DFT results

1. Al6As2PSb3 (space group Cm): mBEEF (remark: doubtful: it includes the strain energy of another functional's geometry) formation energy -0.46 eV per atom